Simulation summary

baddeleyite-type hafnia, Sr_Hf-W_Hf, charge 0, atom: Sr with 7 O at 2.27 to 2.49 Å, part of the defect by PBEsol ΔSCF on r2SCAN geometries (remark: such values missed their lab check, which had only other elements) -> Sr 3d core-level binding energy shift relative to substitutional Sr on the Hf site in charge state -2 0.62 eV
bare (10-10)-oriented AlN surface, ordered monolayer of the phosphonic acid C7H9O3P (R-PO(OH)2 → RPO3H* + H*, R = benzyl, H* on a surface anion) by BEEF-vdW on rev-vdW-DF2 geometries (remark: not checked against measurements; a small difference, which magnifies errors; at one density or more, protons moved, so the layer isn't quite the equation's product; at one density or more, the molecules pull a cation off the surface, and may etch it) -> ΔE per added molecule (3.24 → 4.32 molecules/nm², ΔE < 0 favorable) -2.9 eV
clean (111) surface of iridium, band of the torsion of CH3 bonded to N (mixed with the skeletal bend at Ti bonded to three Ir and three N; 5 modes per cell) at the reacting site after the step Ti(NMe2)4 → Ti(NMe2)3* + NMe2*, 1.0 nm² surface cell by r2SCAN+rVV10 (remark: the product may have lower forms) -> assigned motion's contribution to the vibrational band 45 %
[Cd(C6H5O7)(OH)(H2O)]²⁻ dianion in the aqueous phase, roughly trigonal bipyramidal, singlet, ligand bound by 1 alcohol OH and 2 carboxyl O, protonated at coordinated alcohol O; ligand, in any protonation state: citrate by ωB97M-V/SMD//B3LYP-D4 with no outer waters -> highest occupied orbital eigenvalue εH -9.472 eV, LUMO energy level (E_LUMO, potentially a diffuse state) 0.704 eV, solvation energy ΔE_solv in implicit solvent -766.7 kJ/mol, dipole moment (origin at the center of mass) 10.96 D
Ta2AlC in P63/mmc, No. 194, yttrium diffusion by exchange with a vacancy, starting from an Y_Al–V_Al pair, whose minimum-energy arrangement puts Y on the Ta sublattice by PBEsol on r2SCAN geometries (remark: the same calculation in r2SCAN missed its lab check; an upper bound) -> Q at fixed vacancy concentration 0.78 eV
molybdenite (molybdenum disulphide) in P63/mmc, No. 194, N_S-Ta_Mo, 2H polytype, at the measured lattice, charge -1, Cs symmetry, local vibrational mode: the 2nd highest of 3 by PBEsol -> harmonic vibrational frequency 583 1/cm
O/Mo(110) (2×1), θ = 0.5 ML, threefold-hollow adsorption, one impact of a neutral 35 eV Ar atom, incidence angle 0° from the normal, aiming point displaced 0.1 Å from the centre of the widest gap between the outermost atoms, closest approach of the incident line 1.57 Å to Mo 0.1 Å down and 1.60 Å to Mo 0.1 Å down from the top, substrate temperature 0 K, at the moment of largest force on the projectile by RPBE on r2SCAN geometries (remark: not checked against measurements; one trajectory, not a mean) -> potential energy V (zero for the slab at rest with the projectile far away) 19.59 eV
ordered Hf0.5Zr0.5O2 in Pc, No. 7, Au_Hf, spin-polarized, total moment 1 μB at charge state 0 and 0 μB at charge state -1 by HISS + one-dimensional multiphonon theory with HSE06 coupling (remark: the host also self-traps holes; near or past the s-wave limit, so it only shows fast capture; depends on where the coupling is taken; such values missed their lab check badly, and real capture can be far faster) -> hole trapping cross-section at room temperature, direct multiphonon mechanism, trap charge -1 before capture 9.2e-15 cm²